Calculated properties

the (100) B2FeNi surface in No. 31 (slab thickness = 4.6 Å) was studied in PBE (remark: doubtful: it includes the strain energy of another functional's geometry), where its surface energy equals 3.0 J/m2. Within PBEsol, the (11-20) Cd2HgSeTe2 surface in No. 156 (slab thickness = 4.5 Å) is found to have a surface energy of 0.2 J/m2. the (11-20) AlB2-type magnesium diboride surface (slab thickness = 6.2 Å) was studied in PET-MAD-S 1.6 (machine-learned potential), where its surface energy equals 2.5 J/m2. the (110) half-Heusler lithium zinc nitride surface (slab thickness = 10.4 Å) was studied in PBE, where its surface energy equals 1.0 J/m2. Within PBE, the (001) InN3Sc2 surface in No. 71 (slab thickness = 19.4 Å) is found to have a surface energy of 2.5 J/m2. the (100) BLaNiP surface in No. 129 (slab thickness = 10.1 Å) was studied in PBEsol, where its surface energy equals 1.3 J/m2. Within PET-OMAD-S (machine-learned potential), the (001) facet of tantalum disilicide (TaSi2) in No. 70 (slab thickness = 8.7 Å) is found to have a surface energy of 2.2 J/m2. the (11-20) AlAsGaN surface in No. 156 (slab thickness = 5.4 Å) was studied in PBE, where its surface energy equals 0.4 J/m2.